Calculated properties

orthorhombic Mn$_2$AlO$_4$ in Imma, #74; DFT-PBE (remark: without LO-TO splitting); highest zone-center phonon: 675 cm-1
trigonal Ga$_4$AlBN$_6$ in P3m1, #156; PET-OMat-S (machine-learned potential) (remark: without LO-TO splitting); highest zone-center phonon: 1098 cm-1
tetragonal SrCaPb$_2$O$_6$ in I$\bar{4}$2m, #121; DFT (LDA) (remark: without LO-TO splitting); highest zone-center phonon: 665 cm-1
orthorhombic InAlPSb in Pmm2, #25, ε$_{biax}$ = -2% in the (001) plane; PET-OMat-S (machine-learned potential) (remark: without LO-TO splitting); highest zone-center phonon: 369 cm-1